* bare Rh(111) surface, ordered monolayer of the thiol C8H18S (R-SH → RS* + ½ H2, R = octyl), coverage 4.6 molecules nm⁻², 2 per surface cell: optB88-vdW on rev-vdW-DF2 geometries (remark: not checked against measurements; noisy by about 0.05 eV) WF of the uncoated surface 5.46 eV
* *CH4 → *CH3 + *H on t-WSi2(112) (tetragonal phase, Si-terminated): RPBE//rev-vdW-DF2 (remark: not checked against measurements) surface reaction energy ΔE, each adsorbate in its own cell -0.76 eV
* bare Pt(111), one impact of a neutral 6.8 eV Xe atom, incident at 45° from the normal, on a line that passes 0.89 Å from Pt at the top and 1.11 Å from Pt at the top, slab at 0 K, depths below the host's highest atom, negative above it: r2SCAN molecular dynamics (remark: one trajectory, not a mean) depth of the incident particle at 1.3 fs -4.34 angstrom, depth of the incident particle at 24 fs -3.83 angstrom, depth of the incident particle at 44.4 fs -3.37 angstrom, depth of the incident particle at 64.8 fs -2.91 angstrom, depth of the incident particle at 85.6 fs -2.45 angstrom, depth of the incident particle at 107.9 fs -2.04 angstrom
* amorphous HfO2 surface at a coverage of 6.7 OH per nm², Cl atom (bonded to Ti, and to Hf of the surface) of intact adsorbed TiCl4, coverage = 0.84/nm2: PBEsol ΔSCF on r2SCAN+rVV10 geometries (remark: not checked against measurements; one small patch, and a learned potential made the glass; a bond of the surface opens) Cl 2p3/2 binding energy shift relative to Cl bonded to Ti in gas-phase TiCl4 -2.87 eV
* polar orthorhombic (Pca21) Hf0.5Zr0.5O2, (101) film at +2% biaxial strain, one quasi-random Hf16Zr16O64 cell, single domain, axis 1 the long one and 3 along the polarization as counted from fluorite: PBEsol (remark: not checked against measurements) e33 -1.51 C m⁻², e31 -2.28 C m⁻², e32 -1.65 C m⁻², e15 -0.32 C m⁻², e24 0.79 C m⁻²
* a-InGaZnO4 (cooling rate 3 K/ps), Ga atom (bonded to 4 O at 1.82 to 1.93 Å), pristine structure from quench run 4: HSE06 on r2SCAN geometries (remark: such values missed their lab check; a learned potential made the glass; the sign means little, as η is near 1) ⁷¹Ga quadrupole coupling constant (C_Q) 11.7 MHz
* alpha-quartz SiO2 (P3221), P on Si's site next to interstitial F, charge +1, spin 1/2, about C1 symmetry, nucleus: P with 4 O at 1.51 to 1.53 Å, part of the defect, 6.15 Å from the atom with the most spin: r2SCAN on HSE06 geometries (remark: HSE06, which gave the structure, may spread the hole too far) N↑ − N↓ in the atom's Voronoi cell 0.000 electrons
* the gas-phase dissociation CoCp → Co + Cp: PBE0-D3(BJ)//ωB97X-D3(BJ) (remark: not checked against measurements) bond cleavage energy at 0 K 2.83 eV
* amorphous Al2O3 on amorphous InGaZnO4, O vacancy with added N (charge +1; 0.1 Å into the amorphous InGaZnO4 from the interface; nearest its centre are N at 0.0 Å, O at 1.5 Å and Al at 1.9 Å) in a stack: PBEsol on HSE06 geometries (remark: atoms' shifts narrowly missed their lab check; one small model of the interface; includes a wider rearrangement of the stack) initial-state O 1s BE shift due to the defect for the atom with the lower of 2 distinct values 2.7 Å from its center 0.10 eV, initial-state contribution to the defect-induced O 1s binding-energy shift ΔEB, averaged over 2 atoms 2.7 Å from the defect center (algebraically higher of 2 distinct shifts at that distance) 0.48 eV, defect-induced initial-state ΔEB(O 1s) for one atom at a distance of 2.9 Å from the defect center 0.09 eV, defect-induced initial-state ΔEB(O 1s) for one atom at a distance of 3.1 Å from the defect center 0.12 eV, defect-induced initial-state O 1s binding-energy shift averaged over 2 atoms 3.2 Å from the defect center 0.19 eV, defect-induced initial-state ΔEB(O 1s) for one atom at a distance of 3.3 Å from the defect center 0.42 eV
* Ta(N(CH3)2)5(NH) adsorbed on N-terminated ε-TaN(10-11): rev-vdW-DF2 (remark: this method missed its lab check) E_f (vs. Ta(s), CH4(g), NH3(g), H2(g)) 4.89 eV
* surface dissociation step Ti(NH3)Br4* + * → Ti(NH3)Br3* + Br* on N/Ti-terminated TiN(100): optB88-vdW//rev-vdW-DF2 (remark: this method puts whole depositions too far uphill) surface reaction energy ΔE, each adsorbate in its own cell 0.51 eV
* rutile-type TiO2 with 1 Er on the Ti sublattice and 1 F on the O sublattice per 8-formula-unit cell, most stable configuration found, cell and ions fully relaxed, Cm symmetry, ideal rutile axes (a ≤ b): PBEsol (remark: the same calculation in PBEsol on the r2SCAN+rVV10 structure missed its lab check) a-axis high-frequency permittivity ε∞ 6.10, ε∞ (E ∥ b) 6.10, clamped-ion dielectric constant in the c direction 6.97
* β-Si3N4 (P63/m), Ta on Si's site, charge 0, spin 1/2, about Cs symmetry, nucleus: Si with 4 N at 1.70 to 1.73 Å, 3.2 Å from the atom with the most spin: PBEsol on HSE06 geometries (remark: the isotropic part lacks core polarization) ²⁹Si isotropic hf coupling (Axx + Ayy + Azz)/3 -29.7 MHz, ²⁹Si anisotropic hyperfine parameter b (with A∥ = a + 2b) -2.03 MHz
* Sb-doped 3C-SiC (F-43m, 7.6×10²⁰ cm⁻³, 1.56% of Si sites substituted), neutral dopants on a regular lattice, r2SCAN cell of the dopant-free crystal: r2SCAN (remark: not checked against measurements) spin–orbit coupling (SOC) contribution to the Fermi level position above the conduction band bottom for rigid-band filling of the pure host to the same electron density 0.000 eV
* amorphous Al2O3 surface at a coverage of 7.2 OH per nm², surface O atom (bonded to 2 Al, and to N of the adsorbate; 2.4 Å below the adsorbate-free surface's top heavy atom) beside intact adsorbed NH, coverage = 0.90/nm2: r2SCAN ΔSCF on r2SCAN+rVV10 geometries (remark: one small patch, and a learned potential made the glass; the surface is metastable, as it has a lower form; at best metastable, as a reacted form is lower; a bond of the surface opens) O 1s core-level binding energy (CLBE, from the surface's pre-adsorption vacuum level, aligned to one measured peak) 537.69 eV, ΔEB(O 1s) relative to the substrate line 1.66 eV, initial-state part of BE(O 1s) − BE(substrate O 1s) 1.59 eV, final-state (screening) contribution to the O 1s binding energy shift from the substrate line 0.07 eV
* amorphous mixed oxide of indium, gallium and zinc in the atomic proportions 4:2:3, In atom (bonded to 5 O; 3.39 Å from the defect) at interstitial H (charge +1; as a hydroxyl; nearest metals Ga at 2.4 Å, Zn at 2.5 Å, In at 2.5 Å, Zn at 2.7 Å and In at 2.7 Å): r2SCAN (remark: such values missed their lab check, which had only other elements; a learned potential made the glass) ¹¹⁵In quadrupolar coupling constant C_Q 205 MHz, EFG tensor asymmetry 0.75
* the Σ3 (33-2)/(-1 -1 14)[1-10] asymmetric tilt grain boundary in bcc W: PBEsol + Landauer transport (remark: the same calculation in r2SCAN missed its lab check) areal resistance 1.31 fΩ m², mean reflection coefficient for electrons arriving from the (33-2) grain 54.4 %, mean reflection coefficient for electrons arriving from the (-1 -1 14) grain 56.0 %, specific Landauer conductance (per unit area) 0.4227 ×10¹⁵ S/m²
* amorphous mixed oxide of indium, gallium and zinc in the atomic proportions 1:1:2, O atom (bonded to 1 In and 3 Zn; 2.55 Å from the defect) at an O vacancy holding two H (charge 0; as two H on metals; the missing O was bonded to 2 In and 2 Zn; nearest metals Zn at 2.1 Å, Zn at 2.2 Å, In at 2.2 Å, In at 2.5 Å and Zn at 3.5 Å): r2SCAN (remark: such values missed their lab check; a learned potential made the glass) ¹⁷O quadrupolar coupling constant C_Q -0.87 MHz, EFG tensor asymmetry 0.65
* amorphous mixed oxide of indium, gallium and zinc in the atomic proportions 2:1:2, In atom (bonded to 6 O; 3.85 Å from the defect) at an O vacancy holding one H (charge -1; as H on metal; the missing O was bonded to 2 Ga and 1 Zn; nearest metals Zn at 1.7 Å, Ga at 1.8 Å, Ga at 2.6 Å, Zn at 2.9 Å and In at 3.2 Å): HSE06 on r2SCAN geometries (remark: such values missed their lab check, which had only other elements; a learned potential made the glass; it may ionize in a larger cell; metals trap two of the electrons, and in HSE06 such forms are almost never as stable as charge +1; includes a lasting rearrangement of the glass) ¹¹⁵In quadrupolar coupling constant C_Q -149 MHz
* gas-phase dissociative ionization e⁻ + AsH(NMe2) → AsH⁺ + NMe2 + 2 e⁻: PBE0-D3(BJ)//ωB97X-D3(BJ) (remark: not checked against measurements) thermochemical reaction threshold ΔE(0 K) 11.95 eV
* the aqueous conversion of [Zn(C7H6N2)(OH)(H2O)2]⁺ (tetrahedral, singlet, ligand bound by 1 ring N, protonated at ring N) to [Zn(C7H5N2)(H2O)5]⁺ (octahedral, singlet, ligand bound by 1 ring N), balanced by liquid water; ligand, in any protonation state: benzimidazole: ωB97M-V/SMD//B3LYP-D4 with 12 explicit outer waters and a learned potential's vibrations (remark: not checked against measurements; unsure by about 10 kJ/mol) change in standard Gibbs free energy at 25 °C 14.0 kJ mol⁻¹
* fluorite calcium fluoride, B_Ca defect: r2SCAN with HSE06 band edges (remark: such peaks were too low in GaN; this method missed its lab check on levels) peak emission energy Eem for hole capture at charge -2 (if radiative) 6.58 eV
* Σ3 (111)[1-10] symmetric tilt grain boundary in CsCl-type RhAl with interstitial H, A = 0.61 nm² per solute: r2SCAN (remark: not checked against measurements) ground-state-site segregation energy from an interstitial site in bulk RhAl (negative if energetically favourable) -0.94 eV
* MoI3/β-Mo2N(001) (mixed Mo/N termination): detailed balance with unit sticking on rev-vdW-DF2 (remark: this method missed its lab check on binding energies; some starts fell apart, so it may be short-lived) log10(kd/s⁻¹) for desorption at 200 °C -41.8, log10(kd/s⁻¹) for desorption at 300 °C -31.4, log10(kd/s⁻¹) for desorption at 400 °C -24.1